{"formula": "tetragonal Au1 Cs2 F6 Na1", "sg": "#139", "case": "chlorine on the fluorine site (Cl_F) (6-fold site), 1 out of 18", "xc": "DFT-r2SCAN", "lattice constant a [Å]": 6.123, "lattice constant c [Å]": 10.07, "mean distance from the doped site to its nearest neighbour [Å]": 2.219, "change in volume per atom [%]": 3.909}
{"formula": "tetragonal ordered Ta0.5Nb0.5Mo3", "sg": "#123", "case": "neutral niobium-on-tantalum antisite defect (Nb_Ta), 32-atom cell, chemical potentials of the pure elements", "xc": "r²SCAN+SOC", "defect formation energy [eV]": 0.1}
{"formula": "trigonal C1 Se1 Ta2 Te1", "sg": "#156", "xc": "rev-vdW-DF2", "volume [Å³/atom]": 18}
{"formula": "monoclinic Ca1 Cu6 Mg6", "sg": "#12", "case": "zinc on the copper site (Zn_Cu) (site 2 of 2), 1 out of 12", "xc": "HSEsol", "density of states within about 0.4 eV of the Fermi level [states/eV per atom]": 0.325}
{"formula": "Pd4Ni", "case": "(001) film, about 9 Å thick ({100} on the underlying cubic axes), with Au for the outermost Pd", "xc": "DFT (LDA)", "net moment [μB/atom]": 0.2}
{"formula": "orthorhombic Si2 Ta1 Zr3", "sg": "#42", "case": "(110) surface plane, 11.3 Å thick", "xc": "DFT-HSE06", "work function [eV]": 3.4}
{"formula": "hexagonal Co2 Ir1", "sg": "#187", "case": "(11-20) surface plane, 7.8 Å thick", "xc": "DFT-r2SCAN", "remark": "not the ground state", "work function [eV]": 4.6}
{"formula": "trigonal ordered Hf0.5Zr0.5S0.25Se1.75", "sg": "#156", "case": "neutral sulfur vacancy defect (Vac_S), supercell of 48 atoms", "xc": "rVV10", "remark": "doubtful: the moment doesn't fit the electron count, so bands are partly filled on this k-mesh", "net spin moment of the cell [μB]": 1.068, "largest spin moment on one atom [μB]": 0.119}
{"formula": "FeCo3Ni2", "sg": "P3m1", "xc": "EAM (force field)", "shear modulus (Hill average) [GPa]": 60.97, "Young's modulus (Hill average) [GPa]": 163.2, "elastic constant C11 [GPa]": 287.9, "elastic constant C12 [GPa]": 123.3, "elastic constant C13 [GPa]": 94.82, "elastic constant C33 [GPa]": 310.3}
{"formula": "antiferrodistortive SrTiO3", "case": "silicon on the oxygen site (Si_O) (4-fold site), 1 out of 24", "xc": "SevenNet-l3i5 (machine-learned potential)", "substitution energy [eV]": 9.0}
{"formula": "Mo2CrIr5", "sg": "Amm2", "case": "neutral C interstitial, 32-atom cell", "xc": "DFT-r2SCAN", "density of states within about 0.4 eV of the Fermi level [states/eV per atom]": 0.638}
{"formula": "trigonal Au6 Cu1 In1 Sn8", "sg": "#164", "case": "neutral gold vacancy defect (Vac_Au) (next to 1 Au and 6 Sn), supercell of 48 atoms", "xc": "DFT-HSE06", "density of states within about 0.4 eV of the Fermi level [states/eV per atom]": 0.323}
{"formula": "Mg2AuAg", "sg": "Fm-3m", "case": "Pd substituting for Au, 1 in 16", "xc": "DFT (LDA)", "remark": "doubtful", "density of states within about 0.4 eV of the Fermi level [states/eV per atom]": 0.271}
{"formula": "monoclinic F4 Ge2 O1", "sg": "#9", "case": "neutral fluorine vacancy defect (Vac_F) (site 4 of 4), supercell of 28 atoms", "xc": "DFT-r2SCAN", "theoretical widest gap near the Fermi level [eV]": 1.927, "theoretical gap between filled and empty levels [eV]": 0.000}
{"formula": "monoclinic Cr1 F5 K2 O1", "sg": "#15", "case": "neutral helium at an interstitial site (He_i), 36-atom cell, chemical potentials of the pure elements", "xc": "DFT-HSE06", "remark": "doubtful: it includes the strain energy of another functional's geometry", "defect formation energy [eV]": 0.4}
{"formula": "Ca2Ni3CuSi2", "sg": "P3m1", "case": "neutral Si vacancy (next to 3 Cu and 3 Ni), 32-atom cell, from the pure elements", "xc": "DFT-r2SCAN", "defect formation energy [eV]": 3.2}
{"formula": "tetragonal Ca2 Cu4 Ga3 Zn1", "sg": "#115", "case": "neutral gallium vacancy defect (Vac_Ga) (5-fold site), 30-atom cell, chemical potentials of the pure elements", "xc": "DFT-HSE06", "remark": "doubtful: it includes the strain energy of another functional's geometry", "defect formation energy [eV]": 1.2}
{"formula": "δ-Cr", "case": "substitutional antimony (Sb_Cr) (14-fold site), 1 out of 32", "xc": "DFT-HSE06", "remark": "doubtful: it includes the strain energy of another functional's geometry", "substitution energy [eV]": 1.4}
{"formula": "Ga4PBi2Sb", "sg": "P-42m", "xc": "DFT (LDA)", "density of states within about 0.4 eV of the Fermi level [states/eV per atom]": 0.080, "energy of mixing from Ga4PBi3 and Ga4PSb3 in the P-43m structure [meV/atom]": 4.653}
{"formula": "monoclinic ordered Mg0.125Zn0.875S0.125Se0.875", "sg": "#8", "case": "neutral native magnesium interstitial (Mg_i), 32-atom cell, chemical potentials of the pure elements", "xc": "DFT-r2SCAN", "remark": "doubtful: it includes the strain energy of another functional's geometry", "defect formation energy [eV]": 2.0}
{"formula": "trigonal C1 Ga2 N1 Sc4", "sg": "#164", "case": "neutral nitrogen-on-scandium antisite defect (N_Sc) (next to 3 C), 32-atom cell, chemical potentials of the pure elements", "xc": "DFT-PBEsol", "defect formation energy [eV]": 5.2}
{"formula": "orthorhombic O3 Sr2 Zn1", "sg": "#71", "xc": "DFT-HSE06", "theoretical band gap [eV]": 2.3}
{"formula": "orthorhombic Ca1 O2", "sg": "#33", "case": "(100) surface plane, 10.5 Å thick", "xc": "PBEsol+D3(BJ)", "remark": "doubtful: it includes the strain energy of another functional's geometry", "surface energy [J/m2]": 1.6}
{"formula": "CsRbZn2P2", "sg": "P-3m1", "case": "Ba substituting for Cs, 1 in 4", "xc": "DFT (LDA)", "theoretical widest gap near the Fermi level [eV]": 0.406, "theoretical gap between filled and empty levels [eV]": 0.000}